Simulation summary

At the r²SCAN level, Ga₃MgCa [Cmcm] shows an imaginary part of the interband dielectric function at 0.5 eV of 44, an imaginary part of the interband dielectric function at 0.75 eV of 26, an imaginary part of the interband dielectric function at 1 eV of 18, an imaginary part of the interband dielectric function at 1.25 eV of 12, an imaginary part of the interband dielectric function at 1.5 eV of 11 and an imaginary part of the interband dielectric function at 2 eV of 19.
According to r²SCAN, Hf₈C₄ON₃ [R3̄m] has an imaginary part of the interband dielectric function at 0.5 eV of 62, an imaginary part of the interband dielectric function at 0.75 eV of 27, an imaginary part of the interband dielectric function at 1 eV of 10, an imaginary part of the interband dielectric function at 1.25 eV of 12, an imaginary part of the interband dielectric function at 1.5 eV of 11 and an imaginary part of the interband dielectric function at 2 eV of 4.9.